Within r2SCAN meta-GGA, Er$_{3}$O$_{4}$I [P4/mmm, no. 123] is found to have a bulk modulus B of 73 GPa.

Within r2SCAN meta-GGA, Cu2Mo4O13 [P-1] is found to have a bulk modulus B of 41 GPa.

Within r²SCAN+rVV10, K$_{4}$Ba$_{8}$SbAs$_{3}$O$_{4}$ [Pm, no. 6] is found to have a bulk modulus B of 39 GPa.

Ag$_{2}$ZnBe$_{3}$Al$_{2}$Te$_{8}$ [P$\bar{4}$, no. 81] was studied in r²SCAN+rVV10, where its bulk modulus B equals 55 GPa.

Within r2SCAN meta-GGA, Zr$_{5}$CN$_{4}$ [I4/m, no. 87] is found to have a bulk modulus B of 256 GPa.

Within r²SCAN+D4, SiAs$_{4}$Te$_{7}$ [P$\bar{3}$m1, no. 164] is found to have a bulk modulus B of 36 GPa.

NaAgAl$_{2}$O$_{4}$ [Pc, no. 7] was studied in r²SCAN+rVV10, where its bulk modulus B equals 109 GPa.

NaSr$_{5}$GeSe$_{5}$ [Amm2, no. 38] was studied in r2SCAN meta-GGA, where its bulk modulus B equals 38 GPa.

Within r²SCAN+U+rVV10, Co2O3 [I-4m2] is found to have a bulk modulus B of 75 GPa.

Ga$_{7}$Al$_{7}$O$_{18}$ [R32, no. 155] was studied in r²SCAN+rVV10, where its bulk modulus B equals 124 GPa.

Cu2Cd2Zn5GeS10 [Pmm2] was studied in r²SCAN+rVV10, where its bulk modulus B equals 76 GPa.

Fe$_{5}$Ni$_{7}$ [C2/m, no. 12] was studied in r2SCAN meta-GGA, where its bulk modulus B equals 199 GPa.

LuZrBi$_{2}$ [P$\bar{3}$m1, no. 164] was studied in r²SCAN+rVV10, where its bulk modulus B equals 75 GPa.

Within r2SCAN meta-GGA, Ti$_{9}$Ru$_{15}$Ge$_{8}$ [F$\bar{4}$3m, no. 216] is found to have a bulk modulus B of 239 GPa.

Within r²SCAN+rVV10, K$_{2}$HgB$_{3}$CN$_{2}$ [C2, no. 5] is found to have a bulk modulus B of 51 GPa.

Within r2SCAN meta-GGA, Al$_{4}$SnSb$_{2}$Te [P$\bar{4}$2m, no. 111] is found to have a bulk modulus B of 51 GPa.